* a-InGaZnO₄, O atom (of a hydroxyl; neighbours In at 2.15 Å (which has 6 O), In at 2.25 Å (6 O), In at 2.51 Å (6 O); H at 0.991 Å; 0.99 Å from the defect) at interstitial H (charge +1; as a hydroxyl; nearest metals In at 2.5 Å, In at 2.7 Å, Ga at 2.7 Å, Ga at 2.9 Å and In at 3.1 Å): HSE06 on r2SCAN geometries (remark: such values missed their lab check; a learned potential made the glass) ¹⁷O QCC (C_Q) -4.69 MHz, electric field gradient asymmetry parameter 0.60